Calculations on thermal Ru ALD on the Ru(10-15) surface with Ru(PhEt)(1,3-CHD) precursor followed by CH3OH co-reactant (doses: 10 Pa for 2 s then 100 Pa for 10 s, with 5 s purges, PhEt: ethylbenzene, chd: 1,3-cyclohexadiene) with a mean-field microkinetic model on rev-vdW-DF2 (worse than guessing on published processes) (remark: this model missed its lab check; every site acts as a step edge in the model; the precursor already loosens a ligand as it lands; the model has no sink for the precursor's carbon, so any that stays limits growth; no growth of Ru, with solid C favoured; that may be false, as this functional puts deposition too far uphill; a gap in growth may be false, as a full layer can jam in the model) yield a net Ru gain per ALD cycle at a substrate temperature of 300 °C of 0.00 atoms/nm² and a net Ru gain per ALD cycle at a substrate temperature of 400 °C of 0.00 atoms/nm².